[GGA-PBEsol] GaAlNAs in P3m1, trigonal, neutral vacancy on the As sublattice (V_As) (next to 3 Al and 1 Ga), 32-atom cell: DOS near EF (about ±0.4 eV) = 0.163 states/eV per atom
[GGA-PBE] InAlNSb in R3m, rhombohedral: E_form = -0.05 eV per atom